Relaxed structures from a DFT study of an adlayer of Cp on Si-terminated Mo5Si3(110)

They can include metastable forms and reference structures, such as a clean host or a free molecule. Learned potentials proposed many of the starting structures, and made any amorphous part.

A slab (C30H30Mo50Si40), relaxed in rev-vdW-DF2 with the first 35 atoms held:
150
Lattice="14.0363 0 0 -6.6495 11.9353 0 0 0 25" pbc="T T F"
Si 1.071 0.597 6
Si 3.213 1.79 6
Si 5.356 2.984 6
Si 7.498 4.177 6
Si 9.64 5.371 6
Si -2.254 6.564 6
Si -0.111 7.758 6
Si 2.031 8.951 6
Si 4.173 10.145 6
Si 6.316 11.339 6
Mo 5.286 0.589 7.01
Mo 10.893 0.604 7.01
Mo 1.141 2.991 7.01
Mo 9.571 2.977 7.01
Mo -0.181 5.364 7.01
Mo 5.425 5.378 7.01
Mo -4.326 7.765 7.01
Mo 4.104 7.751 7.01
Mo -5.648 10.138 7.01
Mo -0.042 10.152 7.01
Si 8.089 0.597 7.129
Si -1.662 2.984 7.129
Si 2.622 5.371 7.129
Si 6.907 7.758 7.129
Si -2.845 10.145 7.129
Mo 2.634 0.311 8.058
Mo -0.491 0.882 8.058
Mo 6.918 2.699 8.058
Mo 3.793 3.269 8.058
Mo -2.833 5.086 8.058
Mo 8.078 5.656 8.058
Mo 1.451 7.473 8.058
Mo -1.674 8.043 8.058
Mo 5.736 9.86 8.058
Mo 2.611 10.43 8.058
Mo 9.145 1.177 9.385
Si 4.85 1.402 9.388
Si 1.583 2.199 9.381
Mo 11.311 2.393 9.388
Mo -0.612 3.59 9.445
Si 9.134 3.814 9.375
Si 5.883 4.568 9.367
Mo 1.548 4.798 9.424
Mo 3.687 5.959 9.386
Si -0.644 6.197 9.409
Si -3.848 6.963 9.393
Mo 5.849 7.184 9.418
Mo 7.971 8.334 9.408
Si 3.643 8.566 9.4
Si 0.417 9.315 9.405
Mo -3.919 9.571 9.383
Mo -1.777 10.724 9.417
Si 7.899 10.95 9.377
Si 4.691 11.692 9.387
Mo 0.383 11.916 9.429
Mo 2.663 0.326 10.71
Mo 6.923 2.671 10.726
Mo -0.498 0.934 10.782
Mo 3.753 3.275 10.795
Mo -2.794 5.088 10.846
Mo 8.064 5.697 10.78
Mo 1.441 7.421 10.815
Mo -1.685 8.095 10.807
Mo 5.758 9.817 10.839
Mo 2.583 10.428 10.854
Si 8.135 0.631 11.743
Mo 10.865 0.626 11.684
Mo 9.536 2.921 11.675
Si 2.69 5.378 11.711
Mo 5.447 5.385 11.677
Si -2.922 10.147 11.706
Mo -5.651 10.172 11.695
Si 12.263 2.932 11.754
Mo 1.085 3.014 11.827
Mo 4.123 7.696 11.771
Si 6.906 7.763 11.809
Mo 9.658 7.822 11.76
Mo -0.107 10.215 11.831
Mo 5.303 0.597 11.852
Mo -0.137 5.308 11.851
Si 1.145 0.558 12.714
Si 3.215 1.785 12.843
Si 5.363 3.016 12.796
Si 7.48 4.154 12.757
Si 9.611 5.246 12.792
Si -0.13 7.761 12.786
Si 1.91 8.957 12.832
Si 6.307 11.461 12.847
Si -2.188 6.599 12.854
Si 4.192 10.216 12.855
H 5.514 0.351 13.786
H 0.635 3.094 13.78
C 0.357 4.216 13.84
C -0.622 11.234 13.812
H 3.344 6.451 14.148
C 3.784 7.444 14.088
C -4.25 7.991 14.108
H -1.83 3.795 14.294
H -3.948 9.026 14.281
H 8.106 0.059 14.356
H -2.486 10.065 14.351
H 2.362 5.043 14.472
C -3.198 6.92 14.458
C 2.817 8.585 14.455
C -0.929 4.343 14.563
C -1.461 10.319 14.607
C 0.626 11.333 14.602
C 1.3 4.972 14.68
C 9.915 5.701 14.671
C 3.431 2.383 14.849
C 4.625 3.282 14.802
H 4.506 4.368 14.781
C 8.575 7.581 14.824
C 3.834 9.698 14.768
C 6.41 11.71 14.799
H 2.451 2.84 15.027
C 4.934 7.662 14.959
H 7.722 8.244 14.982
H 11.05 0.809 15.111
H 6.18 10.675 15.1
H 10.347 4.84 15.2
C 8.652 6.279 15.205
H 5.675 6.895 15.192
H 2.19 8.343 15.337
H 3.439 10.573 15.3
H -5.416 11.497 15.303
C 0.339 0.178 15.369
C 12.111 0.77 15.357
H -2.605 7.172 15.359
C 4.936 8.938 15.427
C 5.636 2.652 15.597
C 3.838 1.262 15.669
H 6.645 3.043 15.738
C -0.743 5.126 15.68
C 0.633 5.526 15.745
H 7.877 5.699 15.709
C -0.76 9.883 15.706
C 0.527 10.518 15.707
H 3.219 0.392 15.884
C 5.158 1.425 16.082
C 12.793 1.646 16.149
C 0.157 1.279 16.167
H 5.639 9.339 16.156
H -1.514 5.408 16.396
H -1.109 9.157 16.44
H 1.07 6.176 16.503
H 1.307 10.356 16.45
H 5.738 0.699 16.646
H 12.371 2.497 16.678
H 0.926 1.786 16.75

A slab (C30H30Mo50Si40), relaxed in rev-vdW-DF2 with the first 35 atoms held:
150
Lattice="14.0363 0 0 -6.6495 11.9353 0 0 0 25" pbc="T T F"
Si 1.071 0.597 6
Si 3.213 1.79 6
Si 5.356 2.984 6
Si 7.498 4.177 6
Si 9.64 5.371 6
Si -2.254 6.564 6
Si -0.111 7.758 6
Si 2.031 8.951 6
Si 4.173 10.145 6
Si 6.316 11.339 6
Mo 5.286 0.589 7.01
Mo 10.893 0.604 7.01
Mo 1.141 2.991 7.01
Mo 9.571 2.977 7.01
Mo -0.181 5.364 7.01
Mo 5.425 5.378 7.01
Mo -4.326 7.765 7.01
Mo 4.104 7.751 7.01
Mo -5.648 10.138 7.01
Mo -0.042 10.152 7.01
Si 8.089 0.597 7.129
Si -1.662 2.984 7.129
Si 2.622 5.371 7.129
Si 6.907 7.758 7.129
Si -2.845 10.145 7.129
Mo 2.634 0.311 8.058
Mo -0.491 0.882 8.058
Mo 6.918 2.699 8.058
Mo 3.793 3.269 8.058
Mo -2.833 5.086 8.058
Mo 8.078 5.656 8.058
Mo 1.451 7.473 8.058
Mo -1.674 8.043 8.058
Mo 5.736 9.86 8.058
Mo 2.611 10.43 8.058
Mo 7.017 0.017 9.381
Mo 9.146 1.19 9.432
Si 4.827 1.415 9.405
Si 1.624 2.159 9.391
Mo 11.303 2.408 9.439
Mo -0.596 3.561 9.389
Si 9.113 3.787 9.39
Si 5.859 4.549 9.401
Mo 1.568 4.789 9.392
Mo 3.691 5.964 9.428
Si -0.644 6.173 9.371
Si 10.155 6.942 9.377
Mo 5.846 7.169 9.428
Mo 7.963 8.361 9.389
Si 3.665 8.581 9.388
Si 0.404 9.332 9.371
Mo -3.911 9.571 9.405
Mo -1.796 10.739 9.419
Si -6.082 10.975 9.411
Si 4.694 11.727 9.393
Mo 8.032 5.676 10.714
Mo -1.71 8.061 10.742
Mo 13.497 0.909 10.814
Mo 6.953 2.691 10.8
Mo 11.193 5.057 10.823
Mo 1.488 7.461 10.769
Mo 5.74 9.835 10.773
Mo 2.59 10.456 10.782
Mo 2.666 0.277 10.852
Mo 3.804 3.317 10.851
Si 8.008 0.555 11.721
Mo 1.097 3.079 11.67
Mo -0.169 5.389 11.694
Si 2.563 5.358 11.749
Mo -4.333 7.782 11.701
Si 6.989 7.822 11.741
Mo -0.057 10.14 11.692
Mo 5.297 0.548 11.784
Mo 10.798 0.669 11.81
Si -1.593 3.046 11.755
Mo 9.6 2.971 11.844
Mo 5.414 5.48 11.85
Mo 4.118 7.731 11.817
Mo -5.616 10.126 11.797
Si -2.842 10.134 11.791
Si 9.541 5.468 12.749
Si -0.144 7.784 12.708
Si 4.144 10.151 12.722
Si 1.015 0.778 12.793
Si 3.117 1.893 12.846
Si 5.433 3.093 12.823
Si 7.515 4.26 12.757
Si 6.201 11.345 12.794
Si -2.262 6.575 12.879
Si 2.015 8.945 12.872
H 10.543 0.843 13.795
C 10.188 1.944 13.841
C 4.817 6.488 13.825
H 4.303 7.53 13.761
C 5.575 0.673 14.132
H 6.625 0.392 14.224
C -5.281 10.494 14.183
H 8.026 1.455 14.324
H 6.896 7.27 14.315
H -4.192 10.431 14.259
H 12.176 2.888 14.434
H 2.953 5.317 14.426
C 5.228 2.144 14.456
C -5.888 11.875 14.476
C 8.919 2.004 14.599
C 6.065 6.635 14.609
C 3.72 1.994 14.748
C 11.118 2.749 14.659
C 3.981 5.596 14.661
C 6.674 11.48 14.684
C -2.236 6.364 14.838
C 2.006 8.944 14.853
H -3.101 5.696 15.001
C 7.961 9.574 14.989
H -0.011 9.958 15.033
C -1.967 11.843 15.006
H -0.563 4.842 15.138
H 1.719 7.904 15.088
H 12.684 0.3 15.164
H 3.227 2.853 15.22
H 8.281 8.563 15.246
H 5.772 2.534 15.341
H -3.223 8.365 15.33
C 1.045 9.989 15.281
C 6.773 10.144 15.331
H -1.825 10.792 15.264
H 1.155 0.425 15.384
C 3.658 0.683 15.44
C -0.976 5.816 15.4
H 4.204 8.791 15.426
C 3.295 9.389 15.433
C -2.384 7.69 15.499
C 9.085 2.794 15.71
C 10.446 3.252 15.748
C 5.978 5.875 15.748
C 4.689 5.238 15.782
H 5.98 9.672 15.907
C 1.71 10.959 15.975
H 2.872 0.369 16.121
C 3.104 10.585 16.077
C -0.451 6.722 16.272
C -1.323 7.884 16.333
H 8.309 3.054 16.43
H 1.277 11.869 16.385
H 10.873 3.899 16.514
H 6.766 5.75 16.491
H 4.343 4.565 16.567
H 3.87 11.169 16.588
H 0.47 6.605 16.843
H -1.15 8.757 16.962

A slab (C35H35Mo50Si40), relaxed in rev-vdW-DF2 with the first 35 atoms held:
160
Lattice="14.0363 0 0 -6.6495 11.9353 0 0 0 25" pbc="T T F"
Si 1.071 0.597 6
Si 3.213 1.79 6
Si 5.356 2.984 6
Si 7.498 4.177 6
Si 9.64 5.371 6
Si -2.254 6.564 6
Si -0.111 7.758 6
Si 2.031 8.951 6
Si 4.173 10.145 6
Si 6.316 11.339 6
Mo 5.286 0.589 7.01
Mo 10.893 0.604 7.01
Mo 1.141 2.991 7.01
Mo 9.571 2.977 7.01
Mo -0.181 5.364 7.01
Mo 5.425 5.378 7.01
Mo -4.326 7.765 7.01
Mo 4.104 7.751 7.01
Mo -5.648 10.138 7.01
Mo -0.042 10.152 7.01
Si 8.089 0.597 7.129
Si -1.662 2.984 7.129
Si 2.622 5.371 7.129
Si 6.907 7.758 7.129
Si -2.845 10.145 7.129
Mo 2.634 0.311 8.058
Mo -0.491 0.882 8.058
Mo 6.918 2.699 8.058
Mo 3.793 3.269 8.058
Mo -2.833 5.086 8.058
Mo 8.078 5.656 8.058
Mo 1.451 7.473 8.058
Mo -1.674 8.043 8.058
Mo 5.736 9.86 8.058
Mo 2.611 10.43 8.058
Mo 9.149 1.189 9.406
Si 4.817 1.395 9.388
Si 1.606 2.188 9.394
Mo 11.313 2.393 9.413
Mo -0.6 3.59 9.416
Si 9.131 3.796 9.402
Si 5.908 4.564 9.374
Mo 1.557 4.791 9.426
Mo 3.69 5.957 9.375
Si -0.647 6.189 9.405
Si -3.846 6.963 9.393
Mo 5.848 7.173 9.415
Mo 7.962 8.342 9.413
Si 3.632 8.55 9.396
Si 0.407 9.322 9.406
Mo -3.922 9.564 9.374
Mo -1.789 10.728 9.421
Si 7.909 10.958 9.375
Si 4.687 11.714 9.385
Mo 0.368 11.926 9.399
Mo 2.639 0.302 10.797
Mo -0.505 0.904 10.79
Mo 6.927 2.674 10.794
Mo 3.787 3.296 10.772
Mo 8.089 5.702 10.756
Mo 1.44 7.422 10.805
Mo -1.673 8.091 10.803
Mo 5.745 9.826 10.771
Mo 2.563 10.417 10.824
Mo -2.808 5.075 10.852
Si 8.054 0.568 11.672
Si 12.373 2.981 11.713
Si 2.72 5.413 11.711
Mo 5.438 5.379 11.683
Si -2.947 10.107 11.702
Mo 8.366 10.147 11.686
Mo 5.313 0.594 11.816
Mo 10.882 0.642 11.77
Mo 9.577 2.895 11.826
Mo 1.096 2.978 11.834
Mo -0.124 5.314 11.835
Mo 4.13 7.726 11.775
Si 6.906 7.756 11.803
Mo 9.676 7.796 11.758
Mo -0.115 10.204 11.845
Si 3.216 1.829 12.707
Si 7.477 4.232 12.716
Si 9.619 5.26 12.822
Si -2.169 6.583 12.844
Si -0.119 7.757 12.795
Si 1.934 8.927 12.842
Si 4.193 10.223 12.788
Si 6.335 11.321 12.773
Si 5.342 3.01 12.918
Si 1.083 0.556 12.961
H 10.238 0.559 13.647
H 5.698 0.458 13.755
C 10.093 1.697 13.813
H 0.769 3.179 13.767
C 0.519 4.312 13.8
C -0.793 11.246 13.815
C -4.129 7.965 14.104
H 7.849 1.566 14.181
C 3.897 7.603 14.158
H -3.744 8.978 14.204
H -1.68 4.062 14.346
H 3.563 6.573 14.277
H -2.938 10.735 14.275
H 2.609 4.942 14.37
C -3.121 6.872 14.47
C 2.859 8.686 14.491
H 1.382 11.395 14.479
C 8.82 1.868 14.56
H 12.181 1.993 14.6
C -0.727 4.53 14.569
C 1.545 5.013 14.582
C -1.894 10.613 14.555
C 9.951 5.694 14.695
C 3.8 9.892 14.684
C 0.396 10.978 14.655
C 11.117 2.124 14.772
C 8.691 7.629 14.844
C 1.355 0.489 14.929
C 5.462 3.041 14.895
C 5.102 7.995 14.881
H 2.361 0.943 15.017
H 6.521 2.758 15.037
H 5.951 7.334 15.046
H 7.877 8.337 15.006
H 5.694 5.293 15.124
H 10.344 4.809 15.209
C 8.719 6.325 15.237
C 5.042 9.307 15.244
H 3.388 10.785 15.174
H -4.718 10.243 15.298
C 5.175 4.394 15.445
H -2.518 7.117 15.366
H 2.253 8.461 15.389
H 0.149 2.343 15.546
H 4.527 1.063 15.565
C 4.53 2.15 15.635
C -5.347 11.084 15.568
C 0.346 1.282 15.688
C -0.441 5.315 15.666
C 0.959 5.622 15.666
H 5.824 9.89 15.725
C -1.399 9.984 15.671
C 0.017 10.211 15.734
C 9.091 2.392 15.799
H 7.937 5.778 15.765
C 10.518 2.537 15.934
C 4.179 4.298 16.368
H -1.162 5.657 16.407
H 1.47 6.233 16.411
H -1.982 9.416 16.396
C 3.777 2.909 16.486
H 0.681 9.841 16.513
C -0.229 0.482 16.629
H 8.354 2.654 16.559
C 7.762 11.099 16.564
H 11.033 2.907 16.822
H 3.744 5.125 16.927
H 3 2.537 17.155
H 7.523 10.266 17.225
H 13.032 0.783 17.333

A slab (C35H35Mo50Si40), relaxed in rev-vdW-DF2 with the first 35 atoms held:
160
Lattice="14.0363 0 0 -6.6495 11.9353 0 0 0 25" pbc="T T F"
Si 1.071 0.597 6
Si 3.213 1.79 6
Si 5.356 2.984 6
Si 7.498 4.177 6
Si 9.64 5.371 6
Si -2.254 6.564 6
Si -0.111 7.758 6
Si 2.031 8.951 6
Si 4.173 10.145 6
Si 6.316 11.339 6
Mo 5.286 0.589 7.01
Mo 10.893 0.604 7.01
Mo 1.141 2.991 7.01
Mo 9.571 2.977 7.01
Mo -0.181 5.364 7.01
Mo 5.425 5.378 7.01
Mo -4.326 7.765 7.01
Mo 4.104 7.751 7.01
Mo -5.648 10.138 7.01
Mo -0.042 10.152 7.01
Si 8.089 0.597 7.129
Si -1.662 2.984 7.129
Si 2.622 5.371 7.129
Si 6.907 7.758 7.129
Si -2.845 10.145 7.129
Mo 2.634 0.311 8.058
Mo -0.491 0.882 8.058
Mo 6.918 2.699 8.058
Mo 3.793 3.269 8.058
Mo -2.833 5.086 8.058
Mo 8.078 5.656 8.058
Mo 1.451 7.473 8.058
Mo -1.674 8.043 8.058
Mo 5.736 9.86 8.058
Mo 2.611 10.43 8.058
Mo 9.151 1.185 9.409
Si 4.816 1.391 9.39
Si 1.604 2.182 9.399
Mo 11.308 2.394 9.397
Mo -0.601 3.603 9.396
Si 9.101 3.781 9.392
Si 5.899 4.564 9.372
Mo 1.575 4.78 9.41
Mo 3.689 5.965 9.379
Si -0.628 6.208 9.39
Si -3.834 6.979 9.388
Mo 5.846 7.182 9.412
Mo 7.96 8.346 9.404
Si 3.622 8.549 9.4
Si 0.418 9.311 9.424
Mo -3.907 9.556 9.383
Mo -1.777 10.722 9.425
Si 7.925 10.959 9.373
Si 4.693 11.716 9.383
Mo 0.374 11.92 9.412
Mo 8.074 5.709 10.747
Mo 2.648 0.303 10.804
Mo -0.491 0.917 10.774
Mo 6.922 2.668 10.792
Mo 3.789 3.305 10.771
Mo 11.166 5.06 10.801
Mo 5.757 9.836 10.772
Mo 2.574 10.426 10.822
Mo 1.46 7.403 10.859
Mo -1.643 8.059 10.889
Si 8.075 0.58 11.692
Si 12.359 2.986 11.682
Si 2.723 5.418 11.729
Mo 5.437 5.386 11.68
Mo 9.637 7.819 11.74
Si -2.918 10.11 11.697
Mo -5.657 10.153 11.685
Mo 5.319 0.585 11.821
Mo 10.898 0.673 11.766
Mo 9.573 2.915 11.824
Mo 1.087 2.994 11.803
Mo -0.213 5.255 11.771
Mo 4.158 7.747 11.782
Si 6.901 7.76 11.805
Mo -0.091 10.199 11.88
Si 3.209 1.851 12.709
Si 7.459 4.224 12.706
Si 9.573 5.277 12.807
Si -2.251 6.532 12.792
Si 1.987 8.984 12.839
Si 4.224 10.276 12.773
Si 6.361 11.352 12.759
Si 5.335 3.005 12.925
Si -0.038 7.742 12.92
Si 1.099 0.569 12.968
H 10.476 0.709 13.678
H 5.733 0.464 13.756
C 10.224 1.844 13.796
C 0.507 4.381 13.753
C -0.75 11.254 13.828
H 0.261 3.316 13.951
C -0.62 5.338 13.998
C -4.108 7.994 14.062
H 3.656 6.645 14.246
C 3.976 7.684 14.153
H -3.674 8.988 14.162
H 8.042 1.498 14.349
H -2.887 10.728 14.287
H 12.324 2.432 14.39
C -3.148 6.862 14.445
H -1.489 4.901 14.51
C 1.654 4.927 14.507
C 2.935 8.768 14.488
H 1.428 11.408 14.484
C 0.02 6.603 14.609
C -1.845 10.619 14.575
C 9.01 1.883 14.652
C 11.273 2.411 14.666
H 2.577 4.37 14.666
C 9.866 5.73 14.67
C 3.876 9.971 14.664
C 0.44 11.005 14.675
C 8.706 7.723 14.824
C 1.378 0.515 14.946
C 5.512 3.035 14.905
C 5.177 8.076 14.879
H 2.364 1.014 15.032
H 6.587 2.785 14.997
C 1.362 6.138 15.031
H 6.023 7.411 15.05
H 7.932 8.473 14.989
H 5.677 5.296 15.13
H 3.463 10.868 15.147
H 10.224 4.839 15.195
C 8.673 6.423 15.222
C 5.118 9.39 15.232
H -4.599 10.295 15.294
H -2.573 7.082 15.368
H -0.56 7.105 15.395
H 2.351 8.586 15.409
C 5.213 4.377 15.479
H 4.66 1.026 15.603
H 0.101 2.305 15.589
C -5.262 11.105 15.574
C 0.335 1.25 15.714
C 4.652 2.112 15.692
H 2.028 6.72 15.66
C -1.35 10.019 15.707
H 5.896 9.976 15.715
H 7.872 5.916 15.761
C 0.065 10.257 15.768
C 9.325 2.438 15.866
C 10.735 2.744 15.88
H -1.934 9.466 16.444
C 4.282 4.243 16.463
C -0.206 0.419 16.646
C 3.932 2.84 16.595
H 0.733 9.905 16.554
C 7.847 11.066 16.569
H 8.627 2.627 16.682
H 11.276 3.173 16.725
H 3.853 5.054 17.052
H 7.644 10.214 17.218
H 3.213 2.437 17.309
H 13.041 0.678 17.352

A slab (C35H35Mo50Si40), relaxed in rev-vdW-DF2 with the first 35 atoms held:
160
Lattice="14.0363 0 0 -6.6495 11.9353 0 0 0 25" pbc="T T F"
Si 1.071 0.597 6
Si 3.213 1.79 6
Si 5.356 2.984 6
Si 7.498 4.177 6
Si 9.64 5.371 6
Si -2.254 6.564 6
Si -0.111 7.758 6
Si 2.031 8.951 6
Si 4.173 10.145 6
Si 6.316 11.339 6
Mo 5.286 0.589 7.01
Mo 10.893 0.604 7.01
Mo 1.141 2.991 7.01
Mo 9.571 2.977 7.01
Mo -0.181 5.364 7.01
Mo 5.425 5.378 7.01
Mo -4.326 7.765 7.01
Mo 4.104 7.751 7.01
Mo -5.648 10.138 7.01
Mo -0.042 10.152 7.01
Si 8.089 0.597 7.129
Si -1.662 2.984 7.129
Si 2.622 5.371 7.129
Si 6.907 7.758 7.129
Si -2.845 10.145 7.129
Mo 2.634 0.311 8.058
Mo -0.491 0.882 8.058
Mo 6.918 2.699 8.058
Mo 3.793 3.269 8.058
Mo -2.833 5.086 8.058
Mo 8.078 5.656 8.058
Mo 1.451 7.473 8.058
Mo -1.674 8.043 8.058
Mo 5.736 9.86 8.058
Mo 2.611 10.43 8.058
Mo 9.15 1.189 9.405
Si 4.818 1.395 9.388
Si 1.606 2.187 9.394
Mo 11.314 2.393 9.413
Mo -0.6 3.59 9.416
Si 9.132 3.796 9.401
Si 5.908 4.564 9.374
Mo 1.558 4.791 9.426
Mo 3.691 5.957 9.374
Si -0.646 6.189 9.405
Si -3.845 6.963 9.393
Mo 5.849 7.173 9.415
Mo 7.963 8.342 9.413
Si 3.633 8.55 9.395
Si 0.408 9.322 9.405
Mo -3.921 9.564 9.375
Mo -1.787 10.728 9.421
Si 7.91 10.958 9.375
Si 4.688 11.714 9.386
Mo 0.369 11.926 9.398
Mo 2.64 0.302 10.796
Mo -0.504 0.904 10.79
Mo 6.928 2.675 10.794
Mo 3.787 3.295 10.773
Mo 8.09 5.703 10.756
Mo 1.441 7.422 10.805
Mo -1.671 8.091 10.803
Mo 5.746 9.825 10.771
Mo 2.565 10.416 10.825
Mo -2.808 5.075 10.853
Si 8.057 0.569 11.669
Si -1.661 2.981 11.714
Si 2.72 5.412 11.711
Mo 5.439 5.378 11.683
Si -2.944 10.109 11.703
Mo 8.368 10.148 11.687
Mo 5.316 0.592 11.817
Mo 10.882 0.643 11.771
Mo 9.577 2.897 11.825
Mo 1.097 2.976 11.834
Mo -0.121 5.312 11.837
Mo 4.132 7.724 11.772
Si 6.908 7.757 11.803
Mo 9.678 7.797 11.758
Mo -0.11 10.202 11.844
Si 3.219 1.825 12.707
Si 7.477 4.233 12.717
Si 9.619 5.262 12.823
Si -2.166 6.582 12.843
Si -0.116 7.756 12.795
Si 1.937 8.925 12.843
Si 4.195 10.222 12.789
Si 6.336 11.322 12.773
Si 5.343 3.009 12.918
Si 1.085 0.555 12.961
H 10.236 0.565 13.648
H 5.71 0.455 13.753
C 10.09 1.704 13.81
H 0.764 3.169 13.771
C 0.528 4.305 13.805
C -0.766 11.245 13.813
C -4.119 7.969 14.103
H 7.847 1.576 14.183
C 3.903 7.593 14.151
H -3.73 8.98 14.201
H 3.567 6.564 14.273
H -2.899 10.71 14.286
H -1.672 4.079 14.358
H 2.627 4.914 14.367
C -3.115 6.872 14.47
C 2.867 8.677 14.489
H 1.413 11.414 14.459
C 8.818 1.878 14.559
H 12.178 2.008 14.585
C -0.714 4.537 14.577
C 1.564 4.997 14.58
C -1.854 10.602 14.562
C 0.433 10.991 14.645
C 9.951 5.698 14.696
C 3.809 9.881 14.684
C 11.116 2.137 14.764
C 8.7 7.639 14.844
C 1.348 0.497 14.932
C 5.458 3.033 14.895
C 5.111 7.984 14.871
H 2.33 0.998 15.031
H 6.515 2.743 15.039
H 5.961 7.322 15.031
H 7.891 8.352 15.005
H 5.704 5.281 15.142
H 10.341 4.813 15.211
C 8.722 6.336 15.238
C 5.053 9.294 15.238
H 3.398 10.773 15.18
H -4.633 10.276 15.294
H -2.511 7.114 15.366
H 2.262 8.449 15.388
H 0.056 2.29 15.545
C 5.18 4.383 15.456
H 4.511 1.055 15.551
C 4.521 2.143 15.63
C -5.303 11.086 15.559
C 0.292 1.236 15.68
C -0.415 5.325 15.669
C 0.987 5.617 15.664
H 5.837 9.875 15.718
C -1.345 9.982 15.677
C 0.069 10.225 15.73
C 9.093 2.406 15.797
H 7.939 5.792 15.768
C 10.52 2.552 15.928
C 4.188 4.286 16.382
H -1.131 5.678 16.411
H 1.507 6.225 16.404
H -1.916 9.409 16.408
C 3.776 2.899 16.49
H 0.743 9.864 16.505
C 7.789 11.049 16.538
C 13.773 0.402 16.604
H 8.357 2.671 16.556
H 11.037 2.926 16.812
H 3.76 5.112 16.949
H 2.999 2.527 17.158
H 7.576 10.198 17.185
H 12.972 0.661 17.296

A slab (C35H35Mo50Si40), relaxed in rev-vdW-DF2 with the first 35 atoms held:
160
Lattice="14.0363 0 0 -6.6495 11.9353 0 0 0 25" pbc="T T F"
Si 1.071 0.597 6
Si 3.213 1.79 6
Si 5.356 2.984 6
Si 7.498 4.177 6
Si 9.64 5.371 6
Si -2.254 6.564 6
Si -0.111 7.758 6
Si 2.031 8.951 6
Si 4.173 10.145 6
Si 6.316 11.339 6
Mo 5.286 0.589 7.01
Mo 10.893 0.604 7.01
Mo 1.141 2.991 7.01
Mo 9.571 2.977 7.01
Mo -0.181 5.364 7.01
Mo 5.425 5.378 7.01
Mo -4.326 7.765 7.01
Mo 4.104 7.751 7.01
Mo -5.648 10.138 7.01
Mo -0.042 10.152 7.01
Si 8.089 0.597 7.129
Si -1.662 2.984 7.129
Si 2.622 5.371 7.129
Si 6.907 7.758 7.129
Si -2.845 10.145 7.129
Mo 2.634 0.311 8.058
Mo -0.491 0.882 8.058
Mo 6.918 2.699 8.058
Mo 3.793 3.269 8.058
Mo -2.833 5.086 8.058
Mo 8.078 5.656 8.058
Mo 1.451 7.473 8.058
Mo -1.674 8.043 8.058
Mo 5.736 9.86 8.058
Mo 2.611 10.43 8.058
Mo 9.149 1.19 9.41
Si 4.821 1.392 9.399
Si 1.598 2.187 9.395
Mo 11.315 2.392 9.409
Mo -0.601 3.592 9.412
Si 9.136 3.799 9.405
Si 5.903 4.56 9.365
Mo 1.554 4.794 9.424
Mo 3.692 5.959 9.37
Si -0.648 6.194 9.405
Si -3.843 6.962 9.396
Mo 5.852 7.172 9.411
Mo 7.967 8.34 9.409
Si 3.632 8.551 9.393
Si 0.408 9.325 9.41
Mo -3.918 9.562 9.376
Mo -1.786 10.73 9.432
Si 7.91 10.957 9.371
Si 4.686 11.713 9.378
Mo 0.37 11.928 9.409
Mo 2.634 0.298 10.789
Mo -0.503 0.904 10.788
Mo 6.932 2.686 10.782
Mo 3.782 3.297 10.769
Mo 8.088 5.699 10.765
Mo 1.44 7.426 10.809
Mo -1.672 8.097 10.81
Mo 5.745 9.822 10.759
Mo 2.564 10.421 10.828
Mo -2.802 5.076 10.852
Si 8.062 0.584 11.691
Si -1.651 2.986 11.704
Si 2.723 5.412 11.7
Mo 5.447 5.402 11.656
Si -2.95 10.114 11.711
Mo 8.368 10.136 11.675
Mo 10.886 0.632 11.761
Mo 9.588 2.888 11.828
Mo -0.119 5.32 11.833
Mo 4.128 7.727 11.767
Si 6.914 7.762 11.801
Mo 9.682 7.788 11.766
Mo 5.326 0.64 11.871
Mo 1.106 2.981 11.852
Mo -0.117 10.226 11.853
Si 3.218 1.81 12.705
Si 7.469 4.217 12.73
Si 9.622 5.247 12.819
Si -0.12 7.769 12.798
Si 1.931 8.94 12.848
Si 4.205 10.211 12.789
Si 6.338 11.305 12.757
Si 1.069 0.555 12.941
Si 5.306 3.082 12.909
Si -2.164 6.58 12.851
H 10.299 0.542 13.64
H 5.688 0.465 13.824
C 10.217 1.689 13.806
H 0.763 3.197 13.768
C 0.533 4.338 13.802
C -0.765 11.253 13.833
C 3.887 7.576 14.132
C -4.13 7.932 14.117
H 3.521 6.559 14.249
H -3.749 8.946 14.226
H 7.995 1.635 14.317
H 2.625 5.008 14.3
H -2.884 10.663 14.342
H -1.648 4.083 14.398
H 1.42 11.452 14.445
H 12.369 1.926 14.458
C -3.117 6.842 14.482
C 2.875 8.676 14.485
C 9.003 1.875 14.639
C -0.693 4.553 14.603
C 1.573 5.044 14.564
C -1.829 10.576 14.592
C 0.453 11 14.636
C 11.32 2.066 14.702
C 9.96 5.657 14.696
C 3.844 9.857 14.686
H 4.773 4.612 14.845
C 8.685 7.582 14.844
C 1.369 0.402 14.886
H 2.438 0.689 14.924
C 4.901 3.521 14.855
C 5.102 7.924 14.864
H 5.921 7.223 15.03
H 7.856 8.273 14.995
H 2.741 2.947 15.248
H 10.356 4.768 15.202
C 8.72 6.278 15.232
C 5.076 9.234 15.236
H -4.947 10.102 15.175
H 3.455 10.752 15.193
C 3.791 2.693 15.358
H 7.09 3.391 15.404
H -2.518 7.082 15.381
H 2.275 8.451 15.388
C 6.095 2.972 15.518
C -5.447 11.003 15.514
H 0.431 2.378 15.615
C 0.538 1.302 15.741
C -0.384 5.333 15.696
C 1.017 5.644 15.666
H 7.931 5.728 15.747
H 5.87 9.795 15.725
C -1.288 9.947 15.686
C 0.121 10.214 15.718
C 9.377 2.352 15.871
C 10.812 2.457 15.913
C 4.314 1.696 16.158
C 5.738 1.859 16.239
H 1.547 6.253 16.398
H -1.837 9.351 16.416
H -1.089 5.672 16.453
H 0.815 9.853 16.476
C 7.778 11.116 16.6
C -0.035 0.563 16.73
H 3.747 0.914 16.663
H 8.709 2.61 16.692
H 6.415 1.197 16.778
H 11.396 2.79 16.772
H 7.505 10.31 17.282
H 13.341 0.943 17.508
